First-principles data

Formula	Space group	Case	Functional	Remark	Electron affinity χ [eV]	measured
wurtzite CdTe	P63mc	(10-10) surface, 16.2 Å film	r²SCAN	-	4.0	CdTe (cubic, F-43m): electron affinity 4.28 eV
Cs2BrCl	R-3m	(11-20) surface, 5.0 Å film	GGA-PBEsol	-	1.3	-
ScN (scandium(III) nitride)	-	film, in (001) orientation,, approximately 9 Å thick	GGA-PBE	-	3.4	-
ordered SnSe0.5S1.5	-	neutral S vacancy (VS) in a sheet, supercell size: 36 atoms	GGA-PBE	doubtful	5.2	-
TiS3	P21/m	sheet, 1 layer	LDA	-	5.4	-
In2Si2O7	C2/m	(110) surface, 15.6 Å film	PW91	-	4.9	-
α-cristobalite-like CO2	P41212	(100) surface, 9.9 Å film	LDA	-	4.1	-
chalcopyrite zinc germanium diarsenide(110)	-	film thickness 8.1 Å	GGA-PBE	-	4.5	ZnGeAs2 (chalcopyrite, I-42d): electron affinity 4.2 eV
Ga2AlSbAs2(100)	Imm2	film thickness 8.3 Å	RPBE	-	3.7	-
zincblende boron monophosphide(110)	-	film thickness 6.4 Å	HSE	-	4.8	-
InSc2N3	P3m1	(11-20) surface, 5.2 Å film	LDA	-	3.4	-
ordered CdS0.2Te0.8(11-20)	R3m	film thickness 4.6 Å	PBE+D3	-	3.5	-
SiO2 (silicon(IV) oxide)	-	film, in (110) orientation,, approximately 9 Å thick	GGA-PBEsol	-	4.2	-
Si2CO2	I-4m2	two-dimensional crystal, number of layers: 3	r²SCAN+rVV10	-	4.2	-
SiSn	F-43m	(110) surface, 12.7 Å film, hydrogen-capped	HSE06@PBE	-	3.2	-
In2GaSe2S	Cm	two-dimensional crystal, 1L	PBE+D3(BJ)	-	4.5	-